DFT results

| crystal | symmetry | case | theory | result |
|---|---|---|---|---|
| Ag$_2$GeSTe$_2$(010) | Cmc2$_1$, #36 | t$_{film}$ = 7.3 Å | HSE12s | calculated lowest direct bandgap 1.526 eV |
| Bi$_2$O$_2$S(001) | Pnnm, #58 | t$_{film}$ = 7.6 Å | hybrid DFT (HSE06) | calculated lowest direct bandgap 2.556 eV |
| AuGaSe$_2$ | I$\bar{4}$2m, #121 | - | HISS | calculated lowest direct bandgap 2.516 eV; directional harmonic mean hole mass ⟨1/m$_h$*⟩⁻¹ 0.544 m_0 |
| Zn2OS | I-42d | (110) surface, 8.7 Å film | hybrid DFT (HSE06) | calculated lowest direct bandgap 2.885 eV |
| SrLaGaO$_4$(100) | I4mm, #107 | t$_{film}$ = 9.6 Å | hybrid DFT (HSE06) | calculated lowest direct bandgap 3.928 eV |
| ordered In$_{0.5}$Ga$_{0.5}$Te(101) | I4/mcm, #140 | t$_{film}$ = 7.8 Å | HISS | calculated lowest direct bandgap 1.087 eV |
| CsAuTeSe2 | C2/c | (001) surface, 14.5 Å film | DFT-LDA | calculated lowest direct bandgap 1.349 eV |
| Cd$_3$Zn$_2$SSe$_4$ | R3m, #160 | - | hybrid DFT (HSE06) | calculated lowest direct bandgap 1.638 eV |